{"compound": "ordered Al0.5Ga0.5Sb", "space_group": "#115", "method": "DFT (LDA)", "energy of mixing from AlSb and GaSb in the F-43m structure [meV/atom]": 3.572}